{"compound": "beta-silicon nitride", "space_group": "P6₃/m, No. 176", "system": "C_N, charge 0, spin 1/2, on the N site with 3 Si at a mean 1.73 Å, about C3h symmetry, nucleus: N with 3 Si at 1.73 Å, 5.79 Å from the atom with the most spin, mean of 2 alike", "method": "DFT-HSE06", "principal component of A(¹⁴N) with the smallest absolute value [MHz]": 0.10, "intermediate-magnitude principal value of the ¹⁴N hyperfine tensor [MHz]": 0.10, "A(¹⁴N) principal value (largest in magnitude) [MHz]": 0.69, "core polarisation term of the ¹⁴N isotropic HFCC [MHz]": -0.16}
{"compound": "wurtzite gallium nitride", "system": "N_Ga, charge +1, spin 1/2, about C3v symmetry, nucleus: N with 3 N at 1.45 Å, part of the defect and with the most spin", "method": "DFT-HSE06", "principal component of A(¹⁴N) with the smallest absolute value [MHz]": 80.6, "intermediate-magnitude principal value of the ¹⁴N hyperfine tensor [MHz]": 80.6, "A(¹⁴N) principal value (largest in magnitude) [MHz]": 170, "core polarisation term of the ¹⁴N isotropic HFCC [MHz]": -29.4}